Computed values

ilmenite magnesium metatitanate, uniaxial [1$\bar{1}$00] strain of -3.6% / WC / total energy per atom referenced to zero strain 11.14 meV per atom / applied uniaxial stress (σ > 0 for tension) -9.450 GPa
potassium indium hydride (K$_2$InH$_5$) (space group No. 123) / r2SCAN / minimum optical phonon frequency ω$_{min}$ at the Γ point (imaginary modes negative) 71.44 1/cm
ZnGaAlS4 (space group I-4) / HSE06 / lattice constant a 5.338 Å / lattice constant c 10.41 Å / crystal density 3.251 g/cm³ / mean nearest-neighbour distance 2.281 Å / average nearest-neighbor distance around S (CN = 3) 2.302 Å
ordered Rb$_{0.8}$Li$_{0.2}$H (space group No. 166) / HSE06 (remark: doubtful: the cell is unstable against strain in DFT) / elastic modulus C$_{11}$ 1.71 GPa / elastic modulus C$_{12}$ 29.85 GPa / elastic modulus C$_{13}$ 7.19 GPa / elastic modulus C$_{33}$ 28.86 GPa / elastic modulus C$_{44}$ 10.16 GPa
barium aluminum oxide (Ba$_2$Al$_2$O$_5$) (space group No. 121) / r2SCAN / average high-frequency dielectric constant 3.549 / long-wavelength refractive index n$_∞$ averaged over polarisation directions 1.884 / birefringence (n$_e$ − n$_o$) -0.002
hafnium digermanide (space group No. 180) / WC / electronic density of states near the Fermi level (within about 0.2 eV) 0.372 states/eV per atom
GaTaO4 (space group Cmmm) / PBEsol / polycrystalline shear wave velocity 3.557 km/s / Debye temperature (elastic) 532.2 K
magnesium molybdenum phosphide (Mg$_3$MoP$_4$) (space group No. 31), uniaxial [100] strain of +0.5% / r2SCAN / cell volume per atom 24 Å3/atom
Mg2LiTlSe4 (space group Cm) / PBEsol / bulk modulus K 38 GPa
stannite Cu$_2$CdGeTe$_4$ / HSE06 / formation enthalpy -0.3 eV/atom
sodium magnesium phosphide (NaMgP) (space group No. 166) / HSE06 / theoretical band gap E$_g$ 2.4 eV
AlBP2 (space group P3m1), +2% uniaxial strain along [11-20], other dimensions held / SCAN0 / theoretical minimum direct band gap 2.835 eV